Simulation summary

At the r²SCAN+SOC level, the neutral iridium vacancy (VIr) in tetragonal LaIrAl6 (P4/mmm) (32-atom supercell) shows a density of states within about 0.4 eV of the Fermi energy of 0.302 states/eV per atom.
According to r²SCAN, a neutral N vacancy (site 3 of 4) in Sc7GaN8 (C2/m) (32-atom cell, from the pure elements) has an E_f of 4.14 eV.
At the MS0 level, a hexagonal ZrAgAl(11-20) slab (P63/mmc) (film 4.5 angstroms in thickness) (remark: doubtful: it includes the strain energy of another functional's geometry) shows a surface formation energy of 1.50 J m-2.
According to HSE06, a strontium-on-lanthanum substitution (SrLa) (site 1 of 2) in hexagonal La4MnOSe6 (P63mc) (sublattice concentration 1/8) has a calculated maximum gap around the Fermi energy of 2.321 eV, a net spin magnetic moment per cell of 9 Bohr magnetons and a largest local magnetic moment (spin contribution) of 4.454 Bohr magnetons.
At the vdW-DF2 level, Hf2ZrScAl6 (C2) shows a density of states within about 0.4 eV of the Fermi energy of 0.641 states/eV per atom.
According to r²SCAN+D4, tetragonal Al2SiS (I-42d) has a ΔEf of -0.46 eV atom⁻¹.
At the r²SCAN+SOC level, Ca2Cu4GeAs3 (C222) shows a density of states within about 0.4 eV of the Fermi energy of 0.273 states/eV per atom.
According to LAK, trigonal Mg3Y3PtPd2 (P31m) has a density of states within about 0.4 eV of the Fermi energy of 0.670 states/eV per atom.
According to HSE06, a trigonal MgAu2AgAl2(11-20) slab (P-3m1) (film 9.0 angstroms in thickness) has a work function of 4.60 eV.
According to HSE06, a scandium-on-calcium substitution (ScCa) (site 1 of 2) in orthorhombic Ca3MnN4 (Pmn21) (sublattice concentration 1/12) has a substitution energy of -2.17 eV.
According to vdW-DF-C09, a neutral antimony antisite on the rhodium site (SbRh) (4-fold site) in tetragonal La2MnRh3Sb4 (P-4m2) (30-atom cell, μi = μi(pure element)) (remark: doubtful: it includes the strain energy of another functional's geometry) has an E_f of 2.24 eV.
At the r²SCAN level, MgZn3Si4N8 (C2) shows a ΔEf of -1.10 eV atom⁻¹.